DFT results

* MgCu5 (C2/m), (100) surface, 7.8 Å film: HSE06 electron work function 4.35 eV
* trigonal Ba-Sr-Ag compound Ba2SrAg6 (P-31m, trigonal), neutral H_i, periodic cell with 27 atoms: optB88-vdW electronic DOS in a window of about ±0.4 eV centered on the Fermi energy 0.382 states/eV per atom
* IrNiSi (F-43m): PET-OMat-S (machine-learned potential) cell volume per atom 13.8 Å^3/atom
* tetragonal ordered ScSe0.8S0.2 (I4/m, tetragonal): PBEsol heat of formation -1.75 eV per atom